With HSE06, we obtain for an O dangling bond (backed by one Si) with added CH3 near the interface of SiO2 on the polar faces of 4H-SiC (3.3 Å into the amorphous SiO2 from interface 1, the Si face (0001) of 4H-SiC against SiO2) (remark: one site in one model; a lower structure may be missing; this method missed its lab check) a thermodynamic transition level ε(+2/0) relative to the 4H-SiC valence band maximum of 0.69 eV.

Calculations on a missing O atom near the interface of Al2O3 with 4H-SiC(0001) (depth 1.8 Å in a-Al2O3 from interface 2 with the C face (000-1) of 4H-SiC, site with 3 Al neighbours) with r2SCAN (remark: one site in one model; the same calculation in HSE06 missed its lab check) yield a thermodynamic transition level ε(+1/0) relative to the 4H-SiC valence band maximum of 0.75 eV.